Computed values

| Crystal | Space group | Method | Remark | Energy of formation [eV per atom] |
|---|---|---|---|---|
| Rb2PbPBr | Cmmm | DFT-LDA | - | -0.8 |
| rhombohedral TiNiSi4 | R-3m | PET-OMat-S (machine-learned potential) | - | -0.3 |
| orthorhombic Fe5Pt2Ni4Ag | Pmm2 | DFT (PBEsol) | - | 0.0 |
| monoclinic H2PbNi2As2O10 | C2/m | DFT-LDA | not the ground state; doubtful: it includes the strain energy of another functional's geometry | -1.2 |
| trigonal ordered In0.5Ga0.5Sb | P3m1 | DFT-LDA | - | -0.1 |
| tetragonal ordered Ta1.5Nb0.5O5 | P4mm | DFT (PBEsol) | - | -2.7 |
| tetragonal LaCo2F8 | I-42m | PBE+U | - | -3.0 |
| orthorhombic Fe2Pt3Ni3 | Pmmm | PET-OMat-S (machine-learned potential) | - | -0.2 |